Computed values

We ran HISS on a (110) film of Ir5CoAl4 (about 8 Å thick) and found that its net magnetization is 0.34 μ_B/atom.